SrMgBr2 (R-3m) was studied in r2SCAN-L, where its formation energy from the elements equals -1.44 eV atom⁻¹. Within PBEsol, MgLa3O (Pm-3m) is found to have a formation energy from the elements of -1.24 eV atom⁻¹. Within PET-OMAD-S (machine-learned potential), Zn4Pt2InAl (P-6m2) (remark: without LO-TO splitting) is found to have a highest-frequency Γ mode without LO–TO splitting of 295 1/cm. Within PBEsol+DMFT, SrNi2B2N (I4/mmm) (in the SrRh2B2N lattice) is found to have a calculated band gap Eg of 0.00 eV.